bare (111)-oriented rhodium surface, surface Rh atom (bonded to 9 Rh, and to O of the adsorbate; 0.1 Å above the adsorbate-free surface's top heavy atom) beside intact adsorbed AlMe2(OiPr), surface coverage 1.01 nm⁻² by r²SCAN on r²SCAN+rVV10 geometries (remark: partly dissociated, with a bond stretched by over 18%; at best metastable, as a reacted form is lower) -> Bader charge on Rh in the ground state 0.11 e, QTAIM charge of Rh in the presence of the core hole, including the hole's charge -0.01 e